According to r²SCAN, columbite-type MnV2O6 has a G of 69 GPa and a Young's modulus (Y) of 175 GPa.
According to r²SCAN+rVV10, Hg2GeTe4 (I-4, No. 82) has a G of 16 GPa and a Young's modulus (Y) of 42 GPa.